Formula	Case	Theory	Remark	E_seg^FS, substitutional solute from bulk CoSi2 to the CoSi2 fracture surface (negative = bound) [eV]
P substituting for Co at the coincidence interface of Si-terminated CoSi2(111) with N-terminated WC-type TaN(0001)	one solute atom per 0.86 nm², matched at 7:12 surface cells, rotated by 10.9°, TaN strained by -2.2% and -2.2%	DFT (r2SCAN)	not checked against measurements; an idealized interface, with no sites tried inside the TaN; a lower structure may exist; the clean interface may be only metastable; the conductor would break within itself first; the fracture surfaces are metastable	-1.52